optB86b-vdW on r²SCAN geometries predicts that vacancy-mediated migration of silicon in AlOs (Pm3̄m) (Al-site substitutional–vacancy pair, vacancy also on the Al site) (remark: not checked against measurements; in the lowest pair an atom of Os has filled the Al vacancy and left its own site empty) has an impurity–vacancy binding energy (positive if attractive) of 0.00 eV.
r2SCAN gives vacancy-mediated migration of scandium in WC (P6̄m2) (W-site substitutional–vacancy pair, vacancy also on the W site) (remark: not checked against measurements; may not be converged with the cell's size) an impurity–vacancy binding energy (positive if attractive) of 0.75 eV.